First-principles data

With a collision-limit estimate on ωB97M-V//PBE0-D3(BJ), we obtain for the gas-phase reaction TiF4(NMe3) → TiF4 + NMe3 (remark: not checked against measurements) a log₁₀ of the upper-bound high-pressure-limit rate coefficient in s⁻¹ at 200 °C of 8.3, a log₁₀ of the upper-bound high-pressure-limit rate coefficient in s⁻¹ at 300 °C of 10.0 and a log₁₀ of the upper-bound high-pressure-limit rate coefficient in s⁻¹ at 400 °C of 11.2.
Calculations on NiSi2 (space group Fm-3m, No. 225) with RPBE on rescaled r2SCAN geometries (remark: not checked against measurements) yield a ballistic conductance per cross-sectional area of the bulk crystal for [100] transport at 300 K of 0.569 ×10¹⁵ S/m².